DFT results

DFT (PBE) gives Sr2ScTaO6 in P21/c an average volume per atom of 13.4 Å³ per atom. DFT (PBE) predicts that thallium calcium selenide (Tl2Ca2Se3) in R-3m, #166 has an average volume per atom of 30.5 Å³ per atom. DFT (r2SCAN) predicts that cesium lithium phosphide (Cs2LiP7) in P1, #1 has an average volume per atom of 32.5 Å³ per atom. r²SCAN+U predicts that lead manganese rhenium oxide (Pb2MnReO6) in I4mm, #107 has an average volume per atom of 13.9 Å³ per atom.